N_O in amorphous In-Ga-Zn-O (In:Ga:Zn = 1:3:2) (O site originally coordinated by three Ga at 1.87, 1.87 and 1.88 Å, Fermi level at the CBM, relative to ½N₂ and ½O₂) was studied in r2SCAN (remark: a learned potential made the glass; not checked against measurements, and a related check on crystals missed; one site in one model), where its E_form, charge state +1 equals 6.11 eV and its E_form, charge state -1 equals 3.68 eV.
A full inhibitor layer of trimethoxy(phenyl)silane (bound by SiPh(OMe)3 → SiC9H13O3* + ½ H2) on bare Mo(110) (1.54 nm² cell, 1.3 molecules per nm²) was studied in r2SCAN+rVV10, where its mean Si–Mo bond distance between adsorbate and surface equals 3.16 Å, its mean C–Mo bond distance between adsorbate and surface equals 2.44 Å, its mean O–Mo bond distance between adsorbate and surface equals 2.30 Å, its mean Bader charge of the largest adsorbed fragment of a molecule equals -1.91 e and its change in cell dipole moment relative to the uninhibited surface, positive with the positive end outward equals 1.49 e Å.
Within ωB97M(2)//PBE0-D3(BJ), the gas-phase reaction TiCl4 + H2S → TiCl3(SH) + HCl (remark: not checked against measurements; the barrier from the reactants' complex may be much higher) is found to have an enthalpy of activation, ΔH‡, at T = 298 K for a single step, with separated reactants as the zero of enthalpy of 90.5 kJ mol⁻¹.
Within r2SCAN with HSE06 band edges, Sn on the Cu site in cuprite (Cu₂O) (remark: spin-orbit coupling matters here, and is left out; the carriers probably lie mostly on the host's atoms) is found to have an ε(+/0) − Ev of 1.49 eV and a donor ionization energy (+/0) of 0.54 eV.
The etch step (*Ge)(*Si)SiCl2 + Cl2(g) → (*Si)SiCl3 + *GeCl (Cl2 breaking the Si-Ge back bond; once the site has reacted with 1 Cl2; Ge in place of one of the site's Si neighbours) on (2×1)-reconstructed Si(100) carrying one Cl on every dimer atom (periodic surface cell, 1.18 nm² in area) was studied in ωB97M-V//r2SCAN+rVV10 with a CCSD(T) cluster correction (remark: not checked against measurements; includes the strain of a crowded layer), where its reactant adsorption energy before reaction (negative means binding) equals -0.24 eV and its reaction energy from the separated reactants to the product equals -2.48 eV.
a free pair of neutral ruthenium and osmium atoms (ΔE = E_pair − ΣE_atom, lowest electronic state identified) was studied in scalar-relativistic LDA (remark: not checked against measurements; lacks spin-orbit coupling, which matters here), where its interaction energy ΔE_int at 1.8 Å equals -4.589 eV and its interaction energy ΔE_int at 2 Å equals -5.864 eV.
Within HSE06, interstitial O in bixbyite In2O3 (Ia-3) (net spin 1 μB at charge -1 and 0 μB at charge -2) (remark: one charge is never the lowest (negative U); the host also self-traps holes; from an extrapolated curve; such barriers missed their lab check, and real ones can be far lower) is found to have a classical h⁺ capture barrier (CCD curve crossing, q_initial = -2) of 0.36 eV.
Within ωB97M-V//ωB97X-D3(BJ), the gas-phase dissociative electron attachment e⁻ + SiCl3(NH2) → SiCl3⁻ + NH2 (remark: not checked against measurements) is found to have a reaction threshold energy from thermochemistry at 0 K of 1.71 eV.
near-interfacial V_O in an amorphous HfO₂/SiO₂ bilayer, both layers amorphous (0.6 Å into the amorphous HfO2 from interface 2, total charge +1, reaction: H in the O vacancy → the vacancy + H on a nearby anion) was studied in HSE06 (remark: one path at one site in one model; an end point may not be fully relaxed; more than one step, with one saddle converged; the path dips below its start; not checked against measurements), where its activation energy of the forward reaction equals 1.92 eV.
initially bare Si0.5Ge0.5(100), with buckled dimers (p(2×2)), after adsorbing 9.8 F per nm² (periodic surface cell, 1.23 nm² in area) was studied in r2SCAN+rVV10 (remark: a rebuilt layer, which a real surface needn't reach; one random arrangement of the alloy), where its number of back bonds broken in the simulation cell equals 12.
the product complex of the gas-phase reaction Hf(CH3)2Cp2 + Si(NH2)4 → Hf(NHSi(NH2)3)(CH3)2Cp + CpH (singlet; second reactant: a molecular model of an amino group; surface modeled: silicon nitride) was studied in ωB97X-D3(BJ), where its entropy with respect to the infinitely separated reactants (298 K, 1 bar) equals -148.1 J/(mol K), its length of the extra hafnium-nitrogen bond connecting the two reaction partners equals 2.40 Å, its Hf-N Mayer bond order (extra bond between the reactants) equals 0.38 and its sum of Hirshfeld atomic charges Σq over the fragment from reactant 1 equals 0.00 e.
Within optB88-vdW//rev-vdW-DF2, Al(C₂H₅)F₂* dissociation to AlF₂* + C₂H₅* on Al₃Ta(110)-Al (remark: the same calculation in rev-vdW-DF2 missed its lab check) is found to have an Ea from the adsorbed reactant of 0.91 eV and a TS energy vs. gas-phase reactant of -1.28 eV.
Within r2SCAN on r2SCAN+rVV10 geometries, a surface O atom (bonded to Si, and to Si of the adsorbate; 0.1 Å above the adsorbate-free surface's top heavy atom) beside the adsorbed product of the step O-SiMe2(NMe2)* + N2O → O-SiMe(NMe2)(OMe)* + N2 (earlier: SiMe2(NMe2)2 binds at O-H and loses NMe2 as HNMe2) on α-cristobalite SiO₂ (101) with silanol number αOH = 4.9 nm⁻² (single silanols) (adsorption density 0.61 nm⁻²) (remark: the product may have lower forms) is found to have an atoms-in-molecules (AIM) charge on O in the ground state of -1.62 e and a Bader atomic charge q(O) in the core-hole final state, hole charge counted of -0.91 e.
the decomposition of adsorbed SiH₃OC(CH₃)(CHC(CH₃)(O)) to adsorbed acetylacetonate and adsorbed SiH₃ on the silicon-terminated (011) face of RhSi in the MnP structure (indexed with b < a < c) (acac: acetylacetonate) was studied in harmonic transition-state theory on r2SCAN+rVV10//rev-vdW-DF2 (remark: the same calculation in rev-vdW-DF2 missed its lab check on barriers; DFT didn't follow the whole path), where its log10 of the reverse rate coefficient in s⁻¹ per surface site at 300 °C, for unit coverages of the reacting species equals -0.1 and its base-10 logarithm of the reactive sticking coefficient at 300 °C equals 0.0.
the gas-phase ion-pair formation e⁻ + SbCl2(NHMe) → SbCl(NHMe)⁺ + Cl⁻ + e⁻ was studied in r2SCAN-D4//ωB97X-D3(BJ) (remark: not checked against measurements), where its reaction threshold energy from thermochemistry at 0 K equals 6.93 eV.
Within ωB97M-V//ωB97X-D3(BJ), the gas-phase dissociative electron attachment e⁻ + TiCl2(NMe2)2 → TiCl2(NMe2) + NMe2⁻ (remark: not checked against measurements) is found to have a reaction threshold energy from thermochemistry at 0 K of 2.50 eV.